First-principles data

| Crystal | Space group | Method | Remark | B/G ratio | Longitudinal wave velocity [km/s] | Transverse sound velocity [km/s] | Average sound speed v_avg [km/s] | Θ_D [K] | Theoretical minimum κ_L [W/(m K)] | expt. |
|---|---|---|---|---|---|---|---|---|---|---|
| Sr2IrSbN | P4/mmm, #123 | r2SCAN+rVV10 | metallic, and in good metals electrons carry most of the heat | 2.30 | 4.05 | 2.12 | 2.38 | 245 | 0.55 | - |
| type-I clathrate Ba4Cu3Ge20 | - | r²SCAN | metallic, and in good metals electrons carry most of the heat | 1.97 | 4.27 | 2.35 | 2.62 | 276 | 0.62 | Debye temperature 306 K (clathrate, calorimetric, heat capacity) |
| BeCdSi2As4 | I-4 | r²SCAN | - | 1.63 | 5.42 | 3.15 | 3.50 | 375 | 0.85 | - |
| CaMg2WN4 | Pmn21 | r²SCAN | - | 2.31 | 6.13 | 3.21 | 3.59 | 444 | 1.2 | - |